Calculated properties

We ran PBEsol on HSE06 geometries on interstitial H (charge +1; 5.2 Å into the amorphous HfO2 from the SiO2/HfO2 interface nearest the channel's lower face; nearest its centre are H at 0.0 Å, O at 1.0 Å and O at 2.0 Å) in a stack of HfO2/SiO2 on Si(110) (remark: atoms' shifts narrowly missed their lab check; one small model of the interface; includes a wider rearrangement of the stack) and found that its defect-induced O 1s BE shift in the initial-state approximation (one atom, 1.0 Å from the defect center) is 0.51 eV, its defect-induced O 1s BE shift in the initial-state approximation (one atom, 2.0 Å from the defect center) is 0.05 eV, its defect-induced Hf 4f BE shift in the initial-state approximation (one atom, 2.5 Å from the defect center) is 0.00 eV, its defect-induced Hf 4f BE shift in the initial-state approximation (one atom, 2.7 Å from the defect center) is 0.07 eV, its defect-induced O 1s BE shift in the initial-state approximation (one atom, 2.8 Å from the defect center) is 0.15 eV and its defect-induced O 1s BE shift in the initial-state approximation (one atom, 2.9 Å from the defect center) is 0.11 eV. When the reaction Sn-O + NH3 → Sn-NH2 + H-O of one molecule with one Sn-O bond in ZnSnO$_{3}$ glass (for a representative 2.04 Å bond between the Sn under attack (bound to 6 O) and the leaving-group O (bound to 2 Sn and 1 Zn, at 127° and 128° to the bond)) is calculated with transition-state theory on r2SCAN+rVV10 (remark: not checked against measurements; a learned potential made the glass; other bonds change too; may be several orders of magnitude too high; the search is unsure in glasses with a metal; rough, as the saddle's unstable mode wasn't resolved; includes a lasting rearrangement of the glass; a higher saddle may lie on the way; no tunnelling or back reaction), the log10 of the rate in s⁻¹, normalized per bond, at the equilibrium gas loading for 1 bar and 25 °C is -36.2. We ran r2SCAN+rVV10 on the reaction AlMe2(OiPr) → AlMe(OiPr)* + Me* (dissociative adsorption) on adsorbate-free TiN(100) (A = 1.16 nm² per surface cell) (remark: not checked against measurements; its electronic state is in doubt) and found that its reaction energy with the separated reactants as the zero of energy, to the product is -0.90 eV. We ran CCSD(T)//ωB97X-D3(BJ) on the gas-phase ligand exchange TaHF4 + SiH4 → TaH2F3 + SiH3F (remark: not checked against measurements) and found that its Δ$_{r}$H(298 K) is 62.6 kJ/mol. We ran r2SCAN on wurtzite AlN with Zn on 16.7% of the cation sites and Ti on 16.7% of the cation sites ((0001) film at -1% biaxial strain, one quasi-random Al32Zn8Ti8N48 cell, uniform polarization reversal through the layered hexagonal structure) (remark: not checked against measurements) and found that its ferroelectric switching energy barrier is 406.2 meV per formula unit, its relative energy of the reversed state (initial state = 0, dopants not redistributed) is -2.1 meV per formula unit and its ½ΔP on switching, c-axis component is 133.5 μC/cm2. We ran r2SCAN on an added In atom in VN (P-6m2, #187) (on a V site, having kicked out the V atom) (remark: a structure wasn't relaxed in its final electronic state) and found that its q$_{Bader}$(In) is 1.40 e, its magnetic moment on the In atom is 0.02 Bohr magnetons, its trace of the relaxation volume tensor is 27.1 Å^3, its nearest In–N separation is 2.17 Å and its nearest In–V separation is 2.50 Å. When a Ga atom (bonded to 4 O at 1.82 to 1.92 Å) in a-GaZnO (Ga:Zn = 1:1) (defect-free quenched configuration #5) is calculated with r2SCAN (remark: such values missed their lab check; a learned potential made the glass), the gallium-71 quadrupolar coupling C_Q is 12.7 MHz and the η$_{Q}$ is 0.63. When an O atom (bonded to 2 In and 2 Zn; 3.47 Å from the defect) at an O vacancy holding one H (charge +1; as H on metal; the missing O was bonded to 2 In and 1 Ga; nearest metals Ga at 1.8 Å, In at 2.5 Å, In at 2.5 Å, Zn at 3.2 Å and In at 3.6 Å) in amorphous In-Ga-Zn oxide (In:Ga:Zn = 5:1:6) is calculated with HSE06 on r2SCAN geometries (remark: such values missed their lab check; a learned potential made the glass), the C_Q(¹⁷O) is 4.48 MHz. When a slab model of the monoclinic Hf$_{0.5}$Zr$_{0.5}$O$_{2}$ (001) surface (P21/c, free-standing, 6 cation layers) (layer-ordered Hf/Zr, (2×1) surface cell, no adsorbates, 1 Ca on Hf sites with 1 O vacancy per 53 Å² cell, dopants one cation layer below the surface on the face with the lower pre-doping vacuum level) is calculated with one-shot HSE06 on r2SCAN+rVV10 orbitals and geometries (remark: not checked against measurements; the k-mesh can miss a band edge), the IP (face with the higher vacuum level prior to doping) is 8.88 eV, the I$_{P}$ at the lower-vacuum-level face (pre-doping) is 8.94 eV, the EA of the face with the higher vacuum level before doping is 3.70 eV, the χ, face with the lower vacuum level pre-doping is 3.77 eV and the calculated E$_{gap}$ (counting any surface states) is 5.17 eV. We ran transition-state theory with Eckart tunneling on PW6B95-D3(BJ)//ωB97X-D3(BJ) on the gas-phase ligand exchange HfF4 + SiCl(CH3)3 → HfClF3 + SiF(CH3)3 (remark: not checked against measurements) and found that its log10 of the bimolecular rate constant in cm³/(molecule·s) at 100 °C (high-pressure limit) is -18.7, its log10 of the bimolecular rate constant in cm³/(molecule·s) at 200 °C (high-pressure limit) is -17.8, its log10 of the bimolecular rate constant in cm³/(molecule·s) at 300 °C (high-pressure limit) is -17.2 and its log10 of the bimolecular rate constant in cm³/(molecule·s) at 400 °C (high-pressure limit) is -16.7. When a Cu interstitial defect (Cu$_{\mathrm{i}}$) in ordered Ga$_{0.5}$Al$_{0.5}$Sb (P-4m2, #115) (atomically ordered alloy) is calculated with r2SCAN+rVV10 with HSE06 band edges (remark: a lower state may be missing), the highest thermodynamically stable charge state is 1 e and the lowest stable charge state q is 0.00 e. When the breaking of the Si–N bond by aqueous H$_{3}$PO$_{4}$ plus H$_{3}$O⁺ in a Si(OSiH$_{3}$)$_{3}$-NHSiH$_{3}$ cluster representing silicon oxynitride (1 M pre-complexed etchant, +3 explicit H2O, associative route) is calculated with ωB97M-V/SMD//B3LYP-D4 (remark: this method missed its lab check; ωB97M-V's Si-N barriers are far below those from measured etch rates), the ΔG‡(25 °C, largest rise from reactants or any earlier minimum) is 37.7 kJ/mol and the common logarithm of the transition-state theory (TST) rate per bond per second with 1 molar pre-associated etchant at 25 °C is 6.2. We ran LDA on r2SCAN+rVV10 geometries on a shorted capacitor of polar (Pca21) Hf0.5Zr0.5O2 (001) on Ti-ended TiN(111) and under Mo(110) (8 cation planes thick, ordered alloy, rock-salt TiN and bcc Mo strained to fit the film, abrupt single-domain model, polarization counted from cubic fluorite) (remark: not checked against measurements; such voltages were far off in lab checks, mostly with the wrong sign) and found that its (φ$_{n}$^top − φ$_{n}$^bottom)/e at zero displacement field is 0.78 V. We ran HSE06 on Zr on Ga's site next to a vacancy of Ga in β-Ga2O3 (C2/m) (on the Ga site with 4 O neighbours at a mean 1.84 Å and the Ga site with 4 O neighbours at a mean 1.84 Å, net spin 1 μB at charge +1 and 2 μB at charge 0, in a metastable form at charge +1) (remark: it has rearranged away from the named sites; one charge is never the lowest (negative U); may be a broken-symmetry spin state; its two charges lie on unlike sites; such values missed their lab check) and found that its effective vibrational energy ħΩ of the charge +1 state along the +1/0 configuration coordinate is 35 meV, its Franck–Condon relaxation energy in charge state 0 after a vertical transition from charge state +1 is 1.46 eV, its Huang–Rhys factor on the q = 0 potential energy surface, starting from the q = +1 structure is 34, its effective vibrational energy ħΩ of the charge 0 state along the +1/0 configuration coordinate is 38 meV and its emission linewidth at 0 K for electron capture by the +1 charge state is 0.68 eV. We ran rev-vdW-DF2 on r2SCAN+rVV10 geometries on one Br atom on free-standing monolayer h-BN with a four-atom hole (one N and its three neighbours) (at its landing site) (remark: bonds of the sheet break open) and found that its net spin magnetic moment μ$_{s}$ is 1 Bohr magnetons, its largest absolute site moment pointing against the main moment, in its PAW sphere is 0.40 Bohr magnetons and its magnitude of the largest atomic moment in its PAW sphere is 0.42 Bohr magnetons. We ran r2SCAN on HSE06 geometries on the La–La complex (La$_{\mathrm{Al}}$–La$_{\mathrm{Al}}$) in α-Al$_{2}$O$_{3}$ (charge -1, spin 1/2, about C1 symmetry, nucleus: O with 4 Al at 1.87 to 2.04 Å, 3.04 Å from the atom with the most spin) (remark: in a test radical the isotropic part was over 25% off the all-electron value) and found that its isotropic ¹⁷O hyperfine constant A$_{iso}$ is -19.5 MHz and its anisotropic part b of the ¹⁷O hyperfine interaction (A∥ = a$_{iso}$ + 2b) is -0.87 MHz.